Computed values

At the r2SCAN+rVV10 level, the reaction O-Ti(C5Me5)(OMe)2* + H2O → O-Ti(C5Me5)(OH)(OMe)* + MeOH (co-reactant's ligand exchange; following O-H* + Ti(C5Me5)(OMe)3 → O-Ti(C5Me5)(OMe)2* + MeOH; the grafted Ti is bonded to one O of the surface) on low-cristobalite SiO2(101) carrying 4.9 single (Q³) SiOH groups per 100 Å² (1.63 nm² cell) shows an E_HOMO (slab, vs. vacuum, after reaction, any gas product removed) of -5.60 eV, a lowest unoccupied orbital energy of the slab on the vacuum scale after the step, once any gaseous product has left of -2.50 eV and a Δμ_z per cell (z outward, surface after the step minus surface before, any gaseous product removed) of -0.15 e Å.